{"formula": "tetragonal Ni4Cu3", "sg": "#139", "case": "(100)-oriented surface, 4.9 Å film", "xc": "HSE12s", "remark": "doubtful", "work function [eV]": 4.14}
{"formula": "CrPt5", "sg": "P4/mmm", "case": "(101) surface, 10.6 Å film", "xc": "r2SCAN+rVV10", "density of states within about 0.2 eV of the Fermi level [states/eV per atom]": 1.133, "spin polarisation near the Fermi level [%]": 28.71, "largest spin moment on one atom [μB]": 3.313}